LDA (VWN) gives Fe3Co intermetallic (P2/m) a net magnetic moment μ of 2.24 μ_B/atom. Experiment gives Fe3Co (phase not stated) a saturation moment per atom of 2.5 μB (approximate peak value of Fe-Co alloys near this composition).